At the LDA level, the neutral V_Ge defect (next to 5 Mo and 5 W) in W5Mo5Ge6 (tungsten molybdenum germanide) (space group P1, No. 1) (32-atom cell, from the pure elements) (remark: doubtful: it includes the strain energy of another functional's geometry) shows a defect formation energy of 2.3 eV. At the HSE06 level, the neutral V_As defect in In3AlAs2Sb2 (space group Fmm2, No. 42) (32-atom cell, from the pure elements) (remark: doubtful: it includes the strain energy of another functional's geometry) shows a defect formation energy of 3.0 eV. At the PBEsol level, the neutral V_P defect in RaCd2P2 (radium cadmium phosphide) (space group I4/mmm, No. 139) (25-atom cell, from the pure elements) (remark: doubtful) shows a defect formation energy of 1.5 eV. According to PET-OMAD-S (machine-learned potential), the neutral Ru_V defect (site 2 of 2) in V2Ru5Ir intermetallic (space group Amm2, No. 38) (32-atom cell, from the pure elements) has a defect formation energy of 0.5 eV. According to LDA, the neutral Rh_In defect in Ti3IrRhIn3 intermetallic (space group P-6, No. 174) (24-atom cell, from the pure elements) (remark: doubtful: it includes the strain energy of another functional's geometry) has a defect formation energy of 0.1 eV. According to r2SCAN+D3(BJ), the neutral V_N defect (site 5 of 8) in Y3In3Ga2N8 (yttrium indium gallium nitride) (space group Pm, No. 6) (32-atom cell, from the pure elements) has a defect formation energy of 2.1 eV. According to LDA, the neutral V_Si defect (next to 4 Si) in SnGeSi14 (space group I-4m2, No. 119) (32-atom cell, from the pure elements) (remark: doubtful: it includes the strain energy of another functional's geometry) has a defect formation energy of 3.4 eV. At the WC level, a neutral Al-on-Pt antisite (site 2 of 3) in Sr2Pt4CuAl3 (space group P-4m2) (30-atom cell, from the pure elements) (remark: doubtful: it includes the strain energy of another functional's geometry) shows a defect formation energy of 1.5 eV. At the HSE06 level, a neutral N vacancy (site 1 of 2) in Hf4CN3 (space group P4/mmm) (32-atom cell, from the pure elements) (remark: doubtful: it includes the strain energy of another functional's geometry) shows a defect formation energy of 3.4 eV. At the HSE06 level, the neutral Y_Mg defect (next to 10 Mg, 1 Mn and 1 Y) in Mg14YMn intermetallic (space group P-6m2, No. 187) (32-atom cell, from the pure elements) (remark: doubtful: it includes the strain energy of another functional's geometry) shows a defect formation energy of 0.1 eV. According to r2SCAN+rVV10, a neutral N vacancy in HfZrN2O (space group I4mm) (25-atom cell, from the pure elements) has a defect formation energy of 4.5 eV. According to r2SCAN+rVV10, the neutral V_Hf defect in HfTiMoNi intermetallic (space group F-43m, No. 216) (32-atom cell, from the pure elements) has a defect formation energy of 4.0 eV. At the vdW-DF3-opt1 level, the neutral V_Cd defect (site 4 of 6) in Cd3STe2 (space group P3m1, No. 156) (48-atom cell, from the pure elements) (remark: doubtful: it includes the strain energy of another functional's geometry) shows a defect formation energy of 1.9 eV. According to SOGGA, a neutral Ni interstitial in Rb2NiBr4Cl2 (space group I4/mmm) (36-atom cell, from the pure elements) (remark: doubtful: it includes the strain energy of another functional's geometry) has a defect formation energy of -0.5 eV. According to r2SCAN+D3(BJ), the neutral V_Te defect (site 3 of 5) in TiPt4Se5Te5 (space group P3m1, No. 156) (45-atom cell, from the pure elements) has a defect formation energy of 1.6 eV. At the BEEF-vdW level, the neutral V_Fe defect in Ta3Fe intermetallic (space group Pm-3n, No. 223) (32-atom cell, Fe-rich) shows a defect formation energy of 3.7 eV. At the vdW-DF2 level, a neutral P-on-B antisite (next to 4 P) in B6P3AsSb2 (space group Cm) (36-atom cell, from the pure elements) (remark: doubtful: it includes the strain energy of another functional's geometry) shows a defect formation energy of 3.6 eV. At the r²SCAN level, the neutral V_Nb defect in NbCuAl intermetallic (space group I4mm, No. 107) (27-atom cell, from the pure elements) shows a defect formation energy of 2.6 eV. According to optB88-vdW, the neutral Sb_Al defect (site 2 of 6) in Al6P3As2Sb (space group Cm, No. 8) (72-atom cell, from the pure elements) (remark: doubtful: it includes the strain energy of another functional's geometry) has a defect formation energy of 3.1 eV. According to LDA, a neutral Cu interstitial in Ge7C (space group Imm2) (32-atom cell, C-rich) (remark: doubtful: it includes the strain energy of another functional's geometry) has a defect formation energy of 0.6 eV. At the PET-OMAD-S (machine-learned potential) level, the neutral P_N defect in GaAlNP (space group P3m1, No. 156) (36-atom cell, from the pure elements) shows a defect formation energy of 0.1 eV. According to PBEsol, the neutral V_Cr defect in Cr2Co intermetallic (space group I4/mmm, No. 139) (27-atom cell, Co-rich) has a defect formation energy of 2.8 eV. According to r²SCAN, the neutral V_Pd defect in MgScPdNi intermetallic (space group F-43m, No. 216) (32-atom cell, from the pure elements) has a defect formation energy of 1.8 eV. According to r²SCAN, the neutral V_Y defect (16-fold site) in Y3RhSi3 (yttrium rhodium silicide) (space group P-1, No. 2) (28-atom cell, from the pure elements) has a defect formation energy of 3.8 eV.